According to r²SCAN, Ir₂Si [Fm3̄m] has a lattice constant a of 5.610 Å, a density of 15.52 g/cm³ and a mean distance to the nearest neighbour of 2.429 Å. In experiments on Ir2Si (Pnma), the density is 17.066 g/cm³ (X-ray). According to r²SCAN, Ta₂Ni₄Al₃Ga₃ [I4/mmm] (on the lattice of V2Ni4Al3Ga3) has a mean distance to the nearest neighbour of 2.485 Å and a mean distance from the Ta site to its 12 nearest neighbours of 2.785 Å.